Calculations on tris(methylcyclopentadienyl)yttrium adsorbed on a full inhibitor layer of aniline (bound by aniline → C6H6N* + ½ H2; 2.7 per nm²), less one molecule per cell, on bare W(110) (1.48 nm² cell) with r2SCAN+rVV10 yield a closest C···W contact, C of the molecule to W of the surface of 2.31 Å, a vertical distance of the precursor's Y above the undisturbed layer's highest heavy atom of 2.3 Å and a total Bader charge of the adsorbed molecule of -0.65 e.